Computed values

Calculations on the reaction [C2H5O]* + Hf(NMe2)4 → NMe2* + [C2H5O]Hf(NMe2)3 (Hf(NMe2)4 = tetrakis(dimethylamido)hafnium) at a full inhibitor layer of ethanol (bound by EtOH + OH* → C2H5O* + H2O; 5.9 per nm²), less one molecule per cell, on amorphous HfO2 film surface with an areal OH density of 6.7/nm² (simulation cell cross-section 1.19 nm²) with HSE06-D3(BJ)//r²SCAN+rVV10 (remark: not checked against measurements; one patch of a glass that a learned potential made) yield a reaction energy to the adsorbed products, relative to the separated reactants of -0.71 eV and a reaction energy to the fully separated products, referenced to the separated reactants of 0.24 eV.
With PBEsol ΔSCF on HSE06 geometries, we obtain for an Al atom (bonded to 5 O at 1.80 to 1.90 Å; 3.2 Å into the amorphous Al2O3 from the interface) in a stack of Al2O3 on (001) germanium (remark: atoms' shifts narrowly missed their lab check; one small model of the interface; the frozen core made Al's shifts 12% off in test molecules) a core-level shift (CLS) of Al 2p from its mean binding energy at interior sites of the amorphous Al2O3 of -0.19 eV, an initial-state component of the aluminum 2p chemical shift from the mean peak position inside the amorphous Al2O3 of -0.10 eV and an Al 2p binding-energy shift due to final-state effects (reference: average line inside the amorphous Al2O3 film) of -0.09 eV.
Calculations on an O atom (bonded to 1 Ga and 2 Zn; 3.59 Å from the defect) at an O vacancy (charge +2; the missing O was bonded to 2 Ga and 2 Zn; nearest metals Ga at 1.8 Å, Ga at 2.4 Å, Zn at 2.5 Å, Zn at 2.8 Å and Zn at 2.8 Å) in Ga-Zn-O in the amorphous phase (Ga:Zn at. ratio 1:1) with r2SCAN meta-GGA (remark: not checked against measurements; a learned potential made the glass; includes a lasting rearrangement of the glass; without the cell's charged background, about 0.2 eV higher per unit of positive charge; with the core hole its sign may differ) yield an initial-state O 1s binding energy relative to the average for oxygen in the defect-free film of -0.54 eV and an O 1s BE shift (initial state only, same atom, defective minus pristine) of -0.38 eV.
Calculations on C on O's site in beta-Ga2O3 (space group C2/m) (on the O site with 4 Ga neighbours at a mean 2.01 Å, net spin 1 μB at charge -1 and 0 μB at charge -2, in a metastable form at charge -1) with HSE06 + one-dimensional multiphonon theory (remark: other routes probably dominate; such values missed their lab check badly, and real capture can be far faster) yield a direct multiphonon electron capture cross-section at room temperature, charge state -1 of 7.7e-21 cm², a direct multiphonon electron capture cross-section at 150 K, charge state -1 of 3.2e-21 cm², a direct multiphonon electron capture cross-section at 450 K, charge state -1 of 1.1e-20 cm², an electron capture coefficient Cn at room temperature by direct multiphonon capture, initial charge state -1 of 1.7e-13 cm³/s and a thermal activation energy of σn near 300 K, electron capture at q = -1 of 0.02 eV.